First-principles data

When NbTeS4 (P21/c, monoclinic) (spin polarisation off) is calculated with vdW-DF3-opt2, the density is 3.87 g/cc and the electronic density of states at the Fermi level N(E_F) is 0.236 per eV per atom.
We ran r2SCAN+rVV10 on Ca2PdV2O8 (P21/c) and found that its density is 3.80 g/cc, its E_compound − E_competing phases is 74 meV per atom and its cohesive energy (E_coh) is 5.79 eV/atom.
We ran r2SCAN on Mg2TiO3 (P63/mmc, hexagonal) and found that its density is 4.29 g/cc and its cohesive energy (E_coh) is 5.65 eV/atom.
We ran r2SCAN+U on RbCrVO3F3 (Pnma, orthorhombic) and found that its density is 3.93 g/cc and its E_compound − E_competing phases is 8 meV per atom.
We ran r2SCAN+U on Rb3NbO4 (Pnma, orthorhombic) (spin polarisation off) and found that its density is 3.96 g/cc.
When AuAlTe2 (I-42d) is calculated with r2SCAN+rVV10, the density is 6.73 g/cc and the cohesive energy (E_coh) is 3.44 eV/atom.
When KCuO2 (Pmmm, orthorhombic) is calculated with r2SCAN, the density is 3.98 g/cc, the E_compound − E_competing phases is 31 meV per atom and the cohesive energy (E_coh) is 3.74 eV/atom.
When Cs2SnSbF (R3m, rhombohedral) is calculated with r2SCAN+rVV10, the density is 4.99 g/cc, the E_compound − E_competing phases is 13 meV per atom and the cohesive energy (E_coh) is 3.15 eV/atom.
When AlOF (Cmmm, orthorhombic) is calculated with r2SCAN, the density is 3.69 g/cc, the E_compound − E_competing phases is 114 meV per atom and the cohesive energy (E_coh) is 5.88 eV/atom.
We ran r2SCAN on ordered Hf0.5Zr0.5Os (Fm-3m, cubic) and found that its density is 15.60 g/cc, its E_compound − E_competing phases is 2 meV per atom, its cohesive energy (E_coh) is 7.77 eV/atom and its electronic density of states at the Fermi level N(E_F) is 0.14 per eV per atom.
We ran r2SCAN+rVV10 on Be2(BO3)(OH)·H2O (P1, triclinic) and found that its density is 2.09 g/cc, its E_compound − E_competing phases is -1 meV per atom and its cohesive energy (E_coh) is 5.37 eV/atom. In experiments on Be2(BO3)(OH)(H2O) (berborite, 1T, P3), the density is 2.05 g/cm³ (calculated from X-ray cell).
When LiMg4GaSi (P4/mmm) is calculated with r2SCAN, the density is 2.48 g/cc, the cohesive energy (E_coh) is 2.46 eV/atom and the electronic density of states at the Fermi level N(E_F) is 0.144 per eV per atom.